Computed values

We ran r2SCAN+rVV10 on a 3-atom iridium cluster on the bare (0001) face of β-Si3N4 (lowest flat-lying form) (remark: the surface is metastable, as it has a lower form) and found that its shortest intracluster Ir–Ir distance is 2.41 Å, its shortest interatomic distance to N in the surface is 1.93 Å, its Σq_Bader over the cluster atoms is -0.59 e, its ms of the cluster (Hirshfeld, net) is 0.8 μB and its metal–support adhesion energy of the whole cluster, with the free cluster held in its adsorbed shape (positive if bound) is 12.48 eV. We ran r2SCAN+rVV10 on a 6-atom Ir cluster on α-cristobalite SiO2(101) with 4.9 Si-CH3 per nm² (lowest heaped or upright form) and found that its shortest intracluster Ir–Ir distance is 2.30 Å, its shortest interatomic distance to H in the surface is 1.87 Å, its Σq_Bader over the cluster atoms is -0.03 e, its ms of the cluster (Hirshfeld, net) is 5.6 μB and its metal–support adhesion energy of the whole cluster, with the free cluster held in its adsorbed shape (positive if bound) is 1.31 eV.